Within DFT-HSE06, Ti3Mo2 [I4/mmm] is found to have a frequency of the lowest Γ-point optical mode (negative values denote imaginary frequencies) of 92.97 cm-1.
Within vdW-DF-C09, PdSi2 [Fm-3m, No. 225] is found to have an average volume per atom of 16 Å^3/atom.
ordered CuGaSe1.5Te0.5 [C2, No. 5] (+3.6% shear strain between [100] and [010]) was studied in DD-r²SCANH+SOC, where its calculated band-gap energy equals 1.1 eV.
Within DFT-PBEsol, Pt6Co2FeHf3 [C2/m, No. 12] (remark: doubtful: it relaxed to a cell whose proportions differ from the given one's by over 8%) is found to have an average volume per atom of 15 Å^3/atom.